[r2SCAN] dicalcium magnesium disilicate (#113): enthalpy of formation = -3.22 eV/atom; vs expt.: formation enthalpy = -3863 kJ/mol (akermanite, 298 K)
[r2SCAN] Mg₅Co (#194): enthalpy of formation = 0.16 eV/atom